Task: estimate the r2SCAN+U result for MgVO2 in I41/amd.
Answer: bulk modulus 177 GPa

Q: What does r2SCAN+rVV10 give for Cs2TlP7 in #8?
A: The pressure dependence of the mean index of refraction d⟨n⟩/dP is 100.20 10⁻³ per GPa, the largest longitudinal-mode acousto-optic figure of merit is 474.50 10⁻¹⁵ s³/kg and the largest Brillouin scattering figure of merit n⁷p²/ρv is 3426.2 10⁻⁹ m² s/kg.

Task: estimate the r2SCAN+rVV10 result for a (0 1 0) slab of Sn3TeSe2 in #14.
Answer: valence band maximum below the vacuum level 4.60 eV

Task: estimate the r2SCAN meta-GGA result for BiTa3S6 in R-3c (temperature: 300) (remark: without scattering by electrons).
Answer: r2SCAN Boltzmann-transport lattice thermal conductivity κl along the best-conducting direction at 300 K 10.90 W/m·K, κL (avg., isotopically pure, 300 K, r2SCAN-BTE) 8.20 W/m·K, lattice thermal conductivity along the a axis at 300 K from the Boltzmann transport equation with r2SCAN 10.90 W/m·K, lattice contribution to the thermal conductivity along b at 300 K (Boltzmann transport, r2SCAN meta-GGA) 10.90 W/m·K and κph ∥ c (300 K, BTE, r2SCAN) 2.55 W/m·K

Task: estimate the G0W0@r2SCAN result for PON in #155.
Answer: calculated minimum direct band gap (G0W0+SOC) 8.60 eV and calculated minimum direct gap minus fundamental gap from G0W0 with spin-orbit coupling 0.16 eV

Q: What does r2SCAN meta-GGA give for ZnGa2GeN4 in Pc?
A: The r2SCAN Boltzmann-transport lattice thermal conductivity κl along the best-conducting direction at 300 K is 97.29 W/m·K.

Q: What does r2SCAN meta-GGA give for a (1 0 0) slab of byströmite (MgSb2O6)?
A: The surface formation energy is 1.47 J/m2.

Task: estimate the Boltzmann equation in r2SCAN+rVV10, with W's mass set to 31 result for WSi2As2P2 in #160 (temperature: 300, mass of: W, mass: 31.0).
Answer: r2SCAN Boltzmann-transport lattice thermal conductivity κ_lat at 300 K, averaged over x, y and z, with the mass of one element artificially changed 62.37 W/m·K, maximum directional κL at 300 K from the r2SCAN phonon Boltzmann transport equation with one element's mass modified 90.93 W/m·K, lowest directional κL at 300 K (r2SCAN, phonon BTE, mass of one element altered) 5.23 W/m·K, r2SCAN-BTE phonon thermal conductivity anisotropy factor (highest/lowest direction) at 300 K after changing the atomic mass of one element 17.38, orientationally averaged lattice thermal conductivity κl at 300 K with monoisotopic elements and mass substitution on one species (Peierls–Boltzmann equation, r2SCAN) 62.95 W/m·K and mean fractional linewidth ⟨Γ/ω⟩ at T = 300 K from the phonon BTE (r2SCAN, one element assigned a different mass) 0.31 %

Task: estimate the r2SCANh result for Bi2O3 in #12.
Answer: E_f -1.14 eV per atom
Experiment gives Bi2O3 (P21/c) a formation enthalpy of -137.1 kcal/mol (291 K).

Q: What does r2SCANh give for ZnAlON in #33?
A: The net magnetic moment μ is 0.00 μB/atom.

Q: What does r2SCAN meta-GGA give for Ti2In5 in #127?
A: The bulk modulus is 80 GPa.

Task: estimate the r2SCAN's bands fitted to HSE06's (with spin-orbit coupling) result for BaSn7S8 in #8 (temperature: 600, bands: hse06, carriers: holes, doping: 19).
Answer: band gap used in the calculation (HSE06 with spin-orbit coupling) 1.43 eV